{"formula": "MgZnS2", "sg": "P3m1", "case": "2 + 2 superlattice", "xc": "HSE06 hybrid DFT", "conduction-band effective mass [m_0]": 0.23}
{"formula": "Pb2Sn2TeSSe2", "sg": "#8", "case": "SL with (m, n) = (2, 2)", "xc": "r²SCAN+rVV10", "conduction-band effective mass [m_0]": 0.24}
{"formula": "MgAs2", "sg": "#98", "xc": "HSEsol", "conduction-band effective mass [m_0]": 0.15}
{"formula": "SrMg2AsP", "sg": "#67", "case": "SL with (m, n) = (2, 2)", "xc": "HSE06 hybrid DFT", "conduction-band effective mass [m_0]": 0.27}
{"formula": "Cu2C2N2SeS", "sg": "#156", "case": "SL with (m, n) = (2, 2)", "xc": "HSE06 hybrid DFT", "conduction-band effective mass [m_0]": 0.51}
{"formula": "BaGaSnH", "sg": "P3m1", "xc": "TASK", "conduction-band effective mass [m_0]": 0.05}
{"formula": "NaLiPbGeBr6", "sg": "R3", "xc": "DFT (PBEsol)", "remark": "doubtful", "conduction-band effective mass [m_0]": 0.64}
{"formula": "Ge4SSe3", "sg": "Pm", "xc": "rev-vdW-DF2", "conduction-band effective mass [m_0]": 0.25}
{"formula": "ZrSiO4", "sg": "#141", "xc": "DFT (PBEsol)", "conduction-band effective mass [m_0]": 3.08}
{"formula": "Pb2Sb2O4ICl", "sg": "#38", "xc": "MS2", "conduction-band effective mass [m_0]": 0.35}
{"formula": "CuAgC4N6", "sg": "#38", "case": "SL with (m, n) = (2, 2)", "xc": "rev-vdW-DF2", "remark": "doubtful: it relaxed to a cell whose proportions differ from the given one's by over 8%", "conduction-band effective mass [m_0]": 0.39}
{"formula": "Ir2TeSeF2", "sg": "P3m1", "case": "1 + 1 superlattice", "xc": "rev-vdW-DF2", "remark": "doubtful", "conduction-band effective mass [m_0]": 1.54}
{"formula": "PbMgSeTe", "sg": "#186", "xc": "r2SCAN meta-GGA", "remark": "doubtful", "conduction-band effective mass [m_0]": 0.36}
{"formula": "KNaYb2Se4", "sg": "P-3m1", "case": "2 + 2 superlattice", "xc": "DFT (PBEsol)", "conduction-band effective mass [m_0]": 0.48}
{"formula": "YLuBi2O8", "sg": "#2", "case": "SL with (m, n) = (2, 2)", "xc": "r2SCAN meta-GGA", "conduction-band effective mass [m_0]": 0.32}
{"formula": "Ga2Bi2SeS", "sg": "#10", "case": "SL with (m, n) = (2, 2)", "xc": "MS0", "conduction-band effective mass [m_0]": 0.27}